Q: What does SevenNet-0 (machine-learned potential) give for Cu2 Ga4 Ni1 Sr1 (R-3m)?
A: The lowest optical phonon at the zone centre (negative if imaginary) is 35.04 cm⁻¹.

Task: estimate the PBEsol result for Cu2 Sb3 (R-3c).
Answer: lowest optical phonon at the zone centre (negative if imaginary) 21.95 cm⁻¹

Q: What does PBEsol give for In1 Ni1 Pd1 Zn1 (F-43m)?
A: The lowest optical phonon at the zone centre (negative if imaginary) is 125.3 cm⁻¹.

Task: estimate the PBEsol result for Ge1 Ni1 Pt5 Si2 (Amm2).
Answer: lowest optical phonon at the zone centre (negative if imaginary) 51.86 cm⁻¹

Task: estimate the PBEsol result for Ag5 Se4 Sr1 (Immm).
Answer: lowest optical phonon at the zone centre (negative if imaginary) 32.48 cm⁻¹

Q: What does MACE-MPA-0 (machine-learned potential) give for Ir1 La1 O4 (P2₁/c)?
A: The lowest optical phonon at the zone centre (negative if imaginary) is 40.72 cm⁻¹.

Task: estimate the MACE-MPA-0 (machine-learned potential) result for Al2 B1 Rh6 (Fm-3m).
Answer: lowest optical phonon at the zone centre (negative if imaginary) 23.05 cm⁻¹

Q: What does PBEsol give for Ag1 Cu2 Ga1 Sc4 (R-3m)?
A: The lowest optical phonon at the zone centre (negative if imaginary) is 73.52 cm⁻¹.

Task: estimate the PET-MAD-S 1.6 (machine-learned potential) result for Ir8 Pd1 (I4/mmm).
Answer: lowest optical phonon at the zone centre (negative if imaginary) 97.12 cm⁻¹

Q: What does PET-OMAD-S (machine-learned potential) give for In5Sn2 (C2/m)?
A: The lowest optical phonon at the zone centre (negative if imaginary) is 39.23 cm⁻¹.

Q: What does PET-MAD-S 1.6 (machine-learned potential) give for SrPdP (P63/mmc)?
A: The lowest optical phonon at the zone centre (negative if imaginary) is 70.77 cm⁻¹.

Q: What does PBEsol give for ScTaO4 (P21)?
A: The lowest optical phonon at the zone centre (negative if imaginary) is 122.4 cm⁻¹, the mean electronic relative permittivity is 5.623 and the long-wavelength refractive index (mean over directions) is 2.371.

Task: estimate the PBEsol result for Au1 Ga2 Pt2 (P4/mbm).
Answer: lowest optical phonon at the zone centre (negative if imaginary) 11.74 cm⁻¹

Task: estimate the rVV10 result for Zr2Pt3Se10 (C2/m).
Answer: lowest optical phonon at the zone centre (negative if imaginary) 22.71 cm⁻¹

Task: estimate the PBEsol result for Ca3YHf2As6 (C2/m).
Answer: lowest optical phonon at the zone centre (negative if imaginary) 79.09 cm⁻¹

Task: estimate the PET-MAD-S 1.6 (machine-learned potential) result for Au3CuIn2Sn6 (P-3m1).
Answer: lowest optical phonon at the zone centre (negative if imaginary) 16.36 cm⁻¹